Calculated properties

At the LDA level, neutral sulfur on the selenium site (S_Se) (site 2 of 4) in PtSSe in #156 (supercell of 36 atoms) shows a density of states within about 0.4 eV of the Fermi level of 0.168 states/eV per atom. According to HSE06, Sc4Pd2CuGa in R-3m has a density of states within about 0.4 eV of the Fermi level of 0.477 states/eV per atom. At the HISS level, indium substituting for aluminum (In_Al) in ZrRhAl2 in #123 (substitution level 1/16) shows a density of states within about 0.4 eV of the Fermi level of 0.421 states/eV per atom. According to TPSS, HfNbCSn in #164 has a density of states within about 0.4 eV of the Fermi level of 0.386 states/eV per atom. At the r2SCAN+SOC level, neutral calcium on the zirconium site (Ca_Zr) in CaZrCu2 in #123 (supercell of 32 atoms) shows a density of states within about 0.4 eV of the Fermi level of 0.700 states/eV per atom. According to PBEsol, the neutral gold vacancy (V_Au) (12-fold site) in PtAu3In2 in #12 (supercell of 36 atoms) has a density of states within about 0.4 eV of the Fermi level of 0.340 states/eV per atom. According to r2SCAN+SOC, CaScHf2N4 in #74 has a density of states within about 0.4 eV of the Fermi level of 0.164 states/eV per atom. According to OFR2, cadmium substituting for iridium (Cd_Ir) in pyrite-type IrO2 (12.5% Cd substitution) has a density of states within about 0.4 eV of the Fermi level of 0.610 states/eV per atom. According to HSE06, a neutral Ta vacancy in Ta2W3C5 in Amm2 (30-atom cell) has a density of states within about 0.4 eV of the Fermi level of 0.334 states/eV per atom. According to HSE06, silicon substituting for arsenic (Si_As) in Sc4AsS2 in #11 (substitution level 1/4) has a density of states within about 0.4 eV of the Fermi level of 0.429 states/eV per atom. According to PBEsol, molybdenum substituting for tungsten (Mo_W) in Nb3WC4 in #166 (substitution level 1/4) has a density of states within about 0.4 eV of the Fermi level of 0.378 states/eV per atom. According to r2SCAN+rVV10, Hf2NiP in #11 has a density of states within about 0.4 eV of the Fermi level of 0.568 states/eV per atom. At the r²SCAN level, neutral platinum on the silver site (Pt_Ag) in Pt2AgGa2 in #127 (supercell of 30 atoms) shows a density of states within about 0.4 eV of the Fermi level of 0.218 states/eV per atom. According to PBEsol, Zr substituting for Ca in CaRuNiSi2 in I-4m2 (1 in 5) has a density of states within about 0.4 eV of the Fermi level of 0.450 states/eV per atom. According to r²SCAN, Ca2PdZn4Si3 in #115 has a density of states within about 0.4 eV of the Fermi level of 0.291 states/eV per atom. At the r2SCAN+SOC level, the neutral phosphorus vacancy (V_P) in CaNi4AsP2 in #123 (supercell of 32 atoms) shows a density of states within about 0.4 eV of the Fermi level of 0.548 states/eV per atom. At the r2SCAN+SOC level, neutral aluminum on the zinc site (Al_Zn) (12-fold site) in Au2Zn2Al in #13 (supercell of 30 atoms) shows a density of states within about 0.4 eV of the Fermi level of 0.263 states/eV per atom. According to SG4, a neutral Cu vacancy in AuCu2GeTe4 in I-42m (32-atom cell) has a density of states within about 0.4 eV of the Fermi level of 0.503 states/eV per atom. According to PBEsol, TiCo7Ni in #44 has a density of states within about 0.4 eV of the Fermi level of 1.171 states/eV per atom, a spin polarisation near the Fermi level of -54.81 %, a largest spin moment on one atom of 1.389 μB and an energy of mixing from TiNi8 and TiCo8 in the I4/mmm structure of 8.058 meV/atom. At the r²SCAN level, MnFe2Ge3 in #65 shows a density of states within about 0.4 eV of the Fermi level of 0.527 states/eV per atom, a spin polarisation near the Fermi level of 13.71 % and a largest spin moment on one atom of 2.751 μB. According to r²SCAN, magnesium substituting for silver (Mg_Ag) in LaAu10Ag2 in #2 (substitution level 1/4) has a density of states within about 0.4 eV of the Fermi level of 0.292 states/eV per atom. According to HSE06, bromine substituting for chlorine (Br_Cl) (site 1 of 2) in Cs2AgPbCl6 in #87 (substitution level 1/18) has a density of states within about 0.4 eV of the Fermi level of 0.116 states/eV per atom. According to PBEsol, Ni substituting for Cu (site 3 of 4) in Ag2Cu4Al in R3m (6.25% Ni) has a density of states within about 0.4 eV of the Fermi level of 0.316 states/eV per atom. At the HSE06 level, cobalt substituting for rhodium (Co_Rh) in NbRhAs2 in #62 (substitution level 1/8) shows a density of states within about 0.4 eV of the Fermi level of 0.362 states/eV per atom.